Calculated properties

* NbSe$_{8}$W$_{3}$ [#44], under +4.5% shear between [001] and [010]: GFN1-xTB (tight binding) density of states within about 0.4 eV of the Fermi energy 0.358 states/eV per atom
* Co$_{2}$NiRuSi$_{8}$ [#123]: SCAN density of states within about 0.4 eV of the Fermi energy 0.312 states/eV per atom
* skutterudite cobalt triphosphide, +0.75% (111) biaxial strain: DFT-PBE (remark: doubtful) density of states within about 0.4 eV of the Fermi energy 0.051 states/eV per atom
* Fe$_{3}$Ge$_{6}$HfMn$_{3}$ [#3], under uniaxial strain of -1% in the [100] direction: DFT-PBEsol density of states within about 0.4 eV of the Fermi energy 0.678 states/eV per atom, spin polarization ratio near the Fermi energy -25.43 %, highest spin magnetic moment among all atomic sites 1.775 μ_B, energy difference ΔE with respect to the unstrained lattice 1.144 meV per atom, uniaxial stress (+ tensile, − compressive) -2.861 GPa
* PdSe2 [Pa-3], -0.8% uniaxial strain along [110]: DFT-PBEsol density of states within about 0.4 eV of the Fermi energy 0.582 states/eV per atom, energy difference ΔE with respect to the unstrained lattice 0.269 meV per atom, uniaxial stress (+ tensile, − compressive) -0.550 GPa
* Bi5SbAs6 [Cm]: DFT (LDA) density of states within about 0.4 eV of the Fermi energy 0.174 states/eV per atom
* CN$_{7}$Ti$_{8}$ [#65]: DFT (r2SCAN) density of states within about 0.4 eV of the Fermi energy 0.384 states/eV per atom
* CuMg$_{14}$MnO$_{16}$ [#123], -1.6% (001) biaxial strain: DFT (r2SCAN) density of states within about 0.4 eV of the Fermi energy 0.081 states/eV per atom, spin polarization ratio near the Fermi energy 22.62 %, highest spin magnetic moment among all atomic sites 3.819 μ_B